First-principles data

crystal, symmetry, functional, phonon-limited TCR at 300 K [% per K]
La2CCl, R-3m, DFT (PBEsol), 0.38